[GGA-PBEsol] MnP-type NiSi, Ni-vacancy-assisted migration of Ni-site Zn, path: the lowest for long-range travel along one line (remark: not checked against measurements): migration energy = 2.52 eV
[RPBE on r2SCAN geometries] Ta (No. 136), Ru interstitial migration (remark: not checked against measurements; activation energies built on it missed their lab check): energy barrier for migration parallel to [001] = 1.19 eV, Em (3D) = 1.23 eV
[RPBE] the Ti adatom on Si/Ti-terminated C49 TiSi2(001), ideal cut (remark: the same calculation in r2SCAN missed its lab check on pure metals' adatoms; its lowest form is Ti on Si's site plus Si adatom; a lower path may exist; uses lower magnetic states in which it wasn't relaxed; this ideal face wouldn't be stable in equilibrium): barrier height for migration crosswise to [100] = 2.60 eV, Q⊥ (E_f + Em) for diffusion perpendicular to [100], stoichiometric crystal at 300 °C = 4.06 eV, height of the saddle point above the unreconstructed defect for motion across [100] = 2.07 eV
[RPBE] Rh2Si (Pnma), Si vacancy (remark: the same calculation in r2SCAN missed its lab check on diffusion in compounds): migration barrier along the a axis = 2.44 eV, total activation enthalpy of diffusion along [100], ΔHf + ΔHm, at stoichiometry and 300 °C = 3.79 eV